Simulation summary

| formula | symmetry | method | result |
|---|---|---|---|
| HfSi8Zr3 | Cm | DFT (r2SCAN) | density of states within about 0.4 eV of the Fermi level 0.268 states/eV per atom; shear modulus (Hill average) 99.35 GPa; Young's modulus (Hill average) 237.8 GPa; energy of mixing from HfSi2 and ZrSi2 in the Cmcm structure -0.021 meV/atom; Poisson's ratio (Hill average) 0.197; longitudinal speed of sound in a polycrystal 6.831 km/s |
| Fe3MnNi8 | F222 | DFT (r2SCAN) | density of states within about 0.4 eV of the Fermi level 0.682 states/eV per atom; spin polarisation near the Fermi level -57.78 %; largest spin moment on one atom 3.459 μB |